{"compound": "amorphous Ga-Zn oxide (Ga:Zn = 5:1)", "system": "O atom (neighbours Ga at 1.83 Å (which has 4 O), Ga at 1.87 Å (4 O), Ga at 1.89 Å (5 O)), defect-free, quenched sample 8, 1 eV broadening, energy scale calibrated to ZnO's measured peak", "method": "r2SCAN with half a core hole", "remark": "such values missed their lab check; a learned potential made the glass", "oxygen K-edge photoabsorption onset (defined by σ reaching 0.25 Mb) [eV]": 533.76, "spectral centroid E_c of the oxygen K-edge absorption in the range 528 to 548 eV [eV]": 539.42, "position of the 1st of 2 absorption peaks at the O K edge [eV]": 537.6, "energy of the 2nd of 2 maxima in the oxygen K-edge X-ray absorption spectrum [eV]": 545.5}
{"compound": "a-InGaZnO4 at a low density of 4.75 g/cm³", "system": "O atom (neighbours In at 2.06 Å (which has 5 O), In at 2.09 Å (5 O), In at 2.13 Å (6 O)), no defects, quench no. 3, restructured to lower energy, spectral broadening 1 eV, energy calibration based on the experimental peak position of ZnO", "method": "LAK with a full core hole on r2SCAN geometries", "remark": "such values missed their lab check; a learned potential made the glass", "oxygen K-edge photoabsorption onset (defined by σ reaching 0.25 Mb) [eV]": 531.01, "spectral centroid E_c of the oxygen K-edge absorption in the range 528 to 548 eV [eV]": 538.32, "position of the 1st of 3 absorption peaks at the O K edge [eV]": 533.5, "energy of the 2nd of 3 maxima in the oxygen K-edge X-ray absorption spectrum [eV]": 535.9, "hν at O K-edge XAS peak 3 of 3 [eV]": 539.0}
{"compound": "amorphous Ga-Zn oxide (Ga:Zn = 1:5)", "system": "mean spectrum of 56 random O atoms, defect-free, 1 eV broadening, energy scale calibrated to ZnO's measured peak", "method": "r2SCAN with half a core hole", "remark": "such values missed their lab check; a learned potential made the glass", "oxygen K-edge photoabsorption onset (defined by σ reaching 0.25 Mb) [eV]": 532.12, "spectral centroid E_c of the oxygen K-edge absorption in the range 528 to 548 eV [eV]": 538.92, "oxygen K-shell absorption peak energy E_p (only peak) [eV]": 537.3}
{"compound": "amorphous Ga2O3", "system": "O atom (neighbours Ga at 1.81 Å (which has 4 O), Ga at 1.91 Å (6 O), Ga at 1.95 Å (5 O)), defect-free, quenched sample 5, 1 eV broadening, energy scale calibrated to ZnO's measured peak", "method": "LAK with a full core hole on r2SCAN geometries", "remark": "such values missed their lab check; a learned potential made the glass", "oxygen K-edge photoabsorption onset (defined by σ reaching 0.25 Mb) [eV]": 532.85, "spectral centroid E_c of the oxygen K-edge absorption in the range 528 to 548 eV [eV]": 539.27, "position of the 1st of 3 absorption peaks at the O K edge [eV]": 535.1, "energy of the 2nd of 3 maxima in the oxygen K-edge X-ray absorption spectrum [eV]": 537.6, "hν at O K-edge XAS peak 3 of 3 [eV]": 541.7}
{"compound": "a-In-Ga-O (cation ratio In:Ga = 1:2)", "system": "O atom (neighbours Ga at 1.86 Å (which has 5 O), Ga at 1.93 Å (5 O), In at 2.44 Å (6 O); 2.87 Å from the defect) at an O vacancy (charge +2; the missing O was bonded to 1 In and 2 Ga; nearest metals Ga at 2.1 Å, Ga at 2.4 Å, Ga at 2.8 Å, In at 3.2 Å and Ga at 3.4 Å), 1 eV broadening, energies calibrated against the measured ZnO peak", "method": "r2SCAN with a full core hole", "remark": "such values missed their lab check; a learned potential made the glass; includes a lasting rearrangement of the glass", "oxygen K-edge photoabsorption onset (defined by σ reaching 0.25 Mb) [eV]": 531.34, "spectral centroid E_c of the oxygen K-edge absorption in the range 528 to 548 eV [eV]": 538.36, "position of the 1st of 4 absorption peaks at the O K edge [eV]": 532.6, "energy of the 2nd of 4 maxima in the oxygen K-edge X-ray absorption spectrum [eV]": 536.0, "hν at O K-edge XAS peak 3 of 4 [eV]": 538.2, "photon energy of the 4th of 4 absorption maxima at the oxygen K edge [eV]": 547.0}
{"compound": "a-In-Ga-O (cation ratio In:Ga = 2:1)", "system": "O atom (of a hydroxyl; neighbours In at 2.13 Å (which has 6 O), In at 2.16 Å (6 O); H at 0.985 Å; 0.98 Å from the defect) at interstitial H (charge +1; as a hydroxyl; nearest metals In at 2.5 Å, In at 2.6 Å, In at 2.7 Å, In at 2.7 Å and Ga at 3.2 Å), 1 eV broadening, energies calibrated against the measured ZnO peak", "method": "LAK with a full core hole on r2SCAN geometries", "remark": "such values missed their lab check; a learned potential made the glass", "oxygen K-edge photoabsorption onset (defined by σ reaching 0.25 Mb) [eV]": 533.16, "spectral centroid E_c of the oxygen K-edge absorption in the range 528 to 548 eV [eV]": 539.33, "oxygen K-shell absorption peak energy E_p (only peak) [eV]": 537.2}